* PbCdKCs (space group #40), substitutional indium impurity at the lead site (InPb), site fraction 1/8: HISS (remark: doubtful) theoretical largest spacing between adjacent energy levels near the Fermi level 0.449 eV, theoretical HOMO-LUMO gap 0.449 eV
* GaV2C (space group #194), substitutional ruthenium impurity at the vanadium site (Ru_V), site fraction 1/16: r²SCAN a-axis length 2.925 Å, lattice constant c 12.75 Å, average distance from the dopant site to its 3 nearest neighbors 2.118 Å, volumetric strain based on volume per atom 0.295 %
* rhombohedral LaGaO3 (space group R-3c), Be substituting for Ga, 1 in 6: PBEsol total spin magnetic moment of the cell 1 μ_B, maximum spin magnetic moment on a single atom 0.290 μ_B
* (0001)-oriented WTa3 surface (space group #166), 3.8 Å thick film: PBEsol mean density of states in a window of roughly ±0.2 eV centred on E_F 0.995 states/eV per atom
* (0001)-oriented CdO surface (space group #176), 7.4 Å thick film: r2SCAN+D3(BJ) (remark: doubtful: it includes the strain energy of another functional's geometry) surface energy 0.82 J/m^2; vs observed: CdO (Fm-3m): mean surface energy = 0.5 J/m² (rough surface enthalpy from heat of dissolution of powder, heat of solution calorimetry)
* Sr4Li4Cu3AgO8 (space group Pm): HSE06 ΔH_mix relative to SrLiCuO2 (P-4m2) and SrLiAgO2 (P-4m2) -5.691 meV per atom
* C15 Co2Ta, substitutional chromium impurity at the tantalum site (CrTa), site fraction 1/8: r²SCAN a-axis length 6.728 Å, average distance from the dopant site to its 16 nearest neighbors 2.795 Å, volumetric strain based on volume per atom -1.165 %
* (100)-oriented ordered Hf0.5Zr0.5SnS4 surface (space group #119), 8.3 Å thick film: SCAN+rVV10 theoretical direct band gap 0.869 eV
* Ga2Ni2LaMg (space group #164): PBEsol average volume per atom 17.6 Å³/atom
* L12 Pd3V: HSEsol (remark: not the ground state) mean density of states in a window of roughly ±0.4 eV centred on E_F 0.486 states/eV per atom, spin polarization near the Fermi level 19.11 %, maximum spin magnetic moment on a single atom 2.033 μ_B
* PdAu4In (space group C2/m), (100) surface, 17.4 Å film: LDA (remark: doubtful: it includes the strain energy of another functional's geometry) surface energy 1.64 J/m^2
* Al2NbTi (space group #123): HISS mean density of states in a window of roughly ±0.4 eV centred on E_F 0.422 states/eV per atom
* Mg2Si (space group Fm-3m): PET-OMat-S (machine-learned potential) incompressibility 61 GPa; vs observed: bulk modulus = 57 GPa
* (101)-oriented CrTi4Ge3 surface (space group #140), 8.8 Å thick film: HSE12s theoretical band-gap energy 0.00 eV
* SrBi2O6 (space group P63/mcm), neutral O vacancy, 36-atom cell: optB86b-vdW (remark: doubtful) theoretical largest spacing between adjacent energy levels near the Fermi level 0.276 eV; vs observed: undoped SrBi2O6 (P-31m): optical gap = 2.0 eV (diffuse reflectance)
* SnSeTe (space group Pnma), Bi substituting for Sn, 1 in 8: HSE06 mean density of states in a window of roughly ±0.4 eV centred on E_F 0.176 states/eV per atom